According to r²SCAN+D3(BJ), cubic Si4GeC3 (P-43m, no. 215) has a DOS within ~0.2 eV of EF of 0.123 states/eV per atom.

At the r²SCAN+SOC level, rhombohedral TiNbCN (R3m, no. 160) (7.5 GPa) shows a DOS within ~0.2 eV of EF of 0.330 states/eV per atom.